Compound  Space group  System  measured  Method  Calculated VBM–CBM gap [eV]
AgSn₃  P6̄m2  -  -  DFT-r2SCAN  0.00
cubic boron nitride  -  at 16 GPa  BN (zincblende, F-43m) at ambient pressure: band gap = 6.4 eV (300 K, indirect)  DFT-PBEsol  4.39